Crystal  Case  Method  Remark  Peak cross-section of the O K-edge absorption (1st of 2 peaks) [Mb]  Peak cross-section of the O K-edge absorption (2nd of 2 peaks) [Mb]
amorphous InGaZnO4  O atom (of a hydroxyl; neighbours Ga at 2.02 Å (which has 6 O), In at 2.23 Å (5 O), In at 2.48 Å (5 O); H at 0.981 Å; 0.98 Å from the defect) at interstitial H (charge +1; as a hydroxyl; nearest metals In at 2.3 Å, Ga at 2.4 Å, In at 2.5 Å, Ga at 2.6 Å and Ga at 2.9 Å), 1 eV broadening, energies calibrated against the measured ZnO peak  LAK with a full core hole on r2SCAN geometries  not checked against measurements; a learned potential made the glass  1.78  1.09